At the HSE06 level, ordered MnAlSi0.75Ge0.25 [I4mm, No. 107] (remark: doubtful) shows a MnAlGe–MnAlSi mixing energy (P4/nmm endmembers as reference) of 3.138 meV/atom.